[DFT-r2SCAN] BeSiP2 (P-4m2): calculated min. direct gap = 1.27 eV
[DFT-HSE06] ZnSi3P2 (I-4m2): calculated min. direct gap = 0.71 eV
[r2SCANh] ZnGeAsP (Cc): calculated min. direct gap = 1.77 eV, calculated SOC-corrected band gap = 1.62 eV, D_calc = 4.81 g/cm^3, energy relative to competing phases = 3 meV atom⁻¹
[r2SCAN+rVV10] half-Heusler HfCoBi: calculated min. direct gap = 1.76 eV
[r2SCAN+U] CdV2O6 (C2/m): calculated min. direct gap = 2.98 eV
[HSE06+D3] Te4O9 (R-3): calculated min. direct gap = 3.89 eV, calculated SOC-corrected band gap = 3.71 eV, D_calc = 6.08 g/cm^3, energy relative to competing phases = -7 meV atom⁻¹; vs lab value: density 5.9 g/cm³ (single crystal)
[DFT-HSE06] GeTe4 (I-42d): calculated min. direct gap = 1.19 eV
[DFT-HSE06] Ag2Ti2VO6(PO4) (Pna21): calculated min. direct gap = 3.48 eV
[DFT-HSE06] Sr3Ir2O8 (P21/m): calculated min. direct gap = 2.23 eV
[DFT-HSE06] La3YO6 (R-3): calculated min. direct gap = 5.40 eV, calculated SOC-corrected band gap = 5.37 eV, D_calc = 5.75 g/cm^3, energy relative to competing phases = 1 meV atom⁻¹
[DFT-HSE06] Ra3GaN3 (Pnma): calculated min. direct gap = 1.03 eV
[DFT-HSE06] La3AlTiS7 (P63): calculated min. direct gap = 1.29 eV, calculated SOC-corrected band gap = 1.24 eV
[DFT-HSE06] Cu3VTe4 (I-4c2): calculated min. direct gap = 0.70 eV
[DFT-HSE06] Mg2ZnS3 (Imm2): calculated min. direct gap = 4.08 eV
[DFT-HSE06] ordered Hf0.25Ti0.75O2 (P-1): calculated min. direct gap = 4.18 eV, calculated SOC-corrected band gap = 4.06 eV
[DFT-HSE06] Bi3PdGe2Sb3O18 (P312): calculated min. direct gap = 2.49 eV
[r2SCAN+rVV10] Pt2SiS6 (R-3): calculated min. direct gap = 1.69 eV
[r2SCAN0] Na4Hf3O7(O2) (P212121): calculated min. direct gap = 7.46 eV, D_calc = 6.37 g/cm^3, energy relative to competing phases = 117 meV atom⁻¹
[DFT-HSE06] Bi2BeB2O7 (P-421m): calculated min. direct gap = 3.90 eV
[r2SCANh] Ag6Cd3Sb4Se9S3 (R3): calculated min. direct gap = 1.56 eV, calculated SOC-corrected band gap = 1.52 eV, D_calc = 5.49 g/cm^3, energy relative to competing phases = 27 meV atom⁻¹
[DFT-HSE06] TlBa6Ag3Te14 (P63/mcm): calculated min. direct gap = 1.51 eV
[DFT-HSE06] InGa2N3 (Cmc21): calculated min. direct gap = 2.15 eV
[DFT-HSE06] hexagonal perovskite RbMgH3 (P63/mmc): calculated min. direct gap = 3.97 eV
[DFT-HSE06] Cs4Pb3Sn (P-43n): calculated min. direct gap = 1.24 eV